compound	case	theory	remark	result
alpha-Al2O3	C_i defect, defect charge of 0	r²SCAN	such values missed their lab check, which had only other elements	initial-state Al 2p BE shift vs. pristine bulk (one atom, 1.9 Å from defect center) -0.77 eV; initial-state Al 2p BE shift vs. pristine bulk (one atom, 2.0 Å from defect center) -0.57 eV; initial-state Al 2p ΔBE referenced to the defect-free host (1 atom, distance to defect center 2.3 Å, algebraic minimum over 2 nonequivalent sites at that distance) 0.05 eV; initial-state chemical shift of the aluminum 2p binding energy, referenced to the perfect lattice, for the atom with the higher value of 2 distinct kinds lying 2.3 Å from the centre of the defect 0.47 eV; initial-state Al 2p BE shift vs. pristine bulk (one atom, 2.9 Å from defect center) 0.11 eV
2H-AlN	In_Al defect, defect charge of 0	r²SCAN	such values missed their lab check, which had only other elements	aluminum 2p initial-state chemical shift in binding energy, referenced to the perfect lattice and averaged over the 5 atoms in the lower-valued of 2 distinct sets lying 3.1 Å from the centre of the defect -0.06 eV; mean Al 2p BE shift vs. defect-free bulk in the initial-state approximation (3 atoms 3.1 Å from the defect centre, higher-valued of 2 groups at this distance) -0.03 eV; initial-state Al 2p core-level binding-energy shift relative to the perfect crystal, averaged over 4 atoms 3.2 Å from the defect center -0.08 eV; initial-state Al 2p BE shift vs. pristine bulk (one atom, 5.0 Å from defect center) 0.09 eV